crystal; method; remark; SD over samples of the (+1/-1) charge-transition level between the most stable sites of each charge [eV]
interstitial H in amorphous In-Sn-Zn oxide (In:Sn:Zn = 1:1:1); DD-PBE0; "a learned potential made the glass; not checked against measurements; some of its traps are shallow in r2SCAN, and may ionise in a larger cell"; 0.22